Calculations on MnSn$_2$Y$_6$ (space group P$\bar{6}$2m) with r2SCAN meta-GGA (remark: metallic, and in good metals electrons carry most of the heat) yield a bulk over shear modulus of 1.58, a longitudinal sound speed of 4.43 km/s, a transverse sound speed of 2.60 km/s, a mean sound speed of 2.88 km/s, a Debye temperature of 280 K and a minimum lattice thermal conductivity of 0.57 W/(m K).

Calculations on AgIO2F2 (space group Cmcm) with r2SCAN with spin–orbit coupling yield a valence spin splitting of 0.00 meV, a valence spin splitting coefficient α of 0.00 eV Å, a conduction spin splitting of 0.00 meV and a conduction spin splitting coefficient α of 0.00 eV Å.

Calculations on YScPd2Ga2 (space group P-3m1) with r2SCAN meta-GGA yield a formation energy of -0.91 eV per atom.

Calculations on Hf$_3$TiZn$_{12}$ (space group P4/mmm) with r2SCAN meta-GGA yield a formation energy of -0.22 eV per atom.

With r2SCAN meta-GGA, we obtain for Ca$_2$Cu$_3$Ga (space group P6$_3$/mmc) a resistivity times mean free path along worst axis of 24.6 ×10⁻¹⁶ Ω m².

With r2SCAN meta-GGA, we obtain for Re$_4$V$_5$ (space group I4/mmm) a wavelength (dip in reflectance) of 570 nm and a reflectance (dip in reflectance) of 53 %.

With r2SCAN meta-GGA, we obtain for CO$_3$Rb (space group C2/c) a gap slope with pressure of 36.5 meV/GPa, a computed gap slope with log volume of -0.90 eV, a computed least direct gap slope with log volume of -0.90 eV and a hydrostatic bulk modulus of 24.6 GPa.

Calculations on AlNb$_2$Ta$_8$ (space group P$\bar{1}$) with r2SCAN meta-GGA yield a resistivity times mean free path along worst axis of 12.9 ×10⁻¹⁶ Ω m².

With r2SCAN meta-GGA, we obtain for FeRh$_3$Ti$_8$ (space group P4/mmm) an electrons outside the atoms per formula unit of 0.37.

Calculations on ClLaO$_7$Pb$_6$ (space group C2/m) with r2SCAN+rVV10 shifted to the HSE06 gap yield an onset of direct absorption at 1 per μm of 3.18 eV, a computed onset above band gap of 0.21 eV, an onset of direct absorption at 10 per μm of 3.68 eV, a direct absorption at 589 nm of 0.00 per μm and an efficiency of an ideal solar cell 0.5 μm thick by direct absorption of 2.7 %.

With HSE06 hybrid DFT, we obtain for LiNpF5 (space group C2/c) a computed band gap of 4.15 eV.

With r2SCAN meta-GGA, we obtain for MgPd$_4$Sn$_3$ (space group I4/mmm) a states at the Fermi level of 0.34 per eV per atom.